DFT-r2SCAN run on ordered TiGe0.4Si0.6 (P2/m) finished: d_min(Ge–first shell) = 2.734 Å, longest center-to-vertex distance in the Ge coordination polyhedron = 2.863 Å
HSE06+D3 run on ordered Sn0.5Ge0.5S0.5Se1.5 (P2_1/m) finished: d_min(Ge–first shell) = 2.417 Å, longest center-to-vertex distance in the Ge coordination polyhedron = 2.563 Å
HSE06+D3 run on SnGeS2Se2 (Cm) finished: d_min(Ge–first shell) = 2.432 Å, longest center-to-vertex distance in the Ge coordination polyhedron = 2.546 Å
r²SCAN+rVV10 run on γ-GeTe (Pnma), at 1 GPa (remark: doubtful: the cell's symmetry or starting geometry may have kept it from a lower structure) finished: d_min(Ge–first shell) = 2.951 Å, longest center-to-vertex distance in the Ge coordination polyhedron = 2.955 Å
DFT-PBEsol run on HgGeSe (Pmn21), +3.6% biaxial strain in the (001) plane, other dimensions held (remark: doubtful) finished: d_min(Ge–first shell) = 2.603 Å